{"formula": "Cu₁₀YZn₂", "sg": "Fmmm", "xc": "r²SCAN", "average Bader charge of Y [e]": 1.77, "average Bader charge of Cu [e]": -0.17, "average Bader charge of Zn [e]": -0.01}
{"formula": "CHf₆P₂", "sg": "P2₁/c", "xc": "r²SCAN", "average Bader charge of Hf [e]": 1.07, "average Bader charge of C [e]": -2.19, "average Bader charge of P [e]": -2.10}
{"formula": "Br₆Cl₂CoNa₆", "sg": "R-3m", "xc": "r²SCAN+U+rVV10", "average Bader charge of Na [e]": 0.87, "average Bader charge of Co [e]": 1.16, "average Bader charge of Br [e]": -0.77, "average Bader charge of Cl [e]": -0.89}
{"formula": "CsNp₃Rb₂S₈", "sg": "R3m", "xc": "r²SCAN+rVV10", "average Bader charge of Cs [e]": 0.82, "average Bader charge of Rb [e]": 0.83, "average Bader charge of Np [e]": 2.06, "average Bader charge of S [e]": -1.08}
{"formula": "AgAu₆Zn₆", "sg": "P6/mmm", "xc": "r²SCAN", "average Bader charge of Ag [e]": 0.31, "average Bader charge of Au [e]": -0.51, "average Bader charge of Zn [e]": 0.46}
{"formula": "RhRuZnZr", "sg": "Pmmm", "xc": "r²SCAN", "average Bader charge of Zr [e]": 1.62, "average Bader charge of Ru [e]": -0.85, "average Bader charge of Rh [e]": -0.96, "average Bader charge of Zn [e]": 0.19}
{"formula": "MgYZn₄", "sg": "F-43m", "xc": "r²SCAN", "average Bader charge of Y [e]": 1.48, "average Bader charge of Mg [e]": 1.52, "average Bader charge of Zn [e]": -0.75}
{"formula": "AuGdLa₂O₆", "sg": "P-1", "xc": "r²SCAN", "average Bader charge of La [e]": 2.13, "average Bader charge of Gd [e]": 2.17, "average Bader charge of Au [e]": 1.12, "average Bader charge of O [e]": -1.26}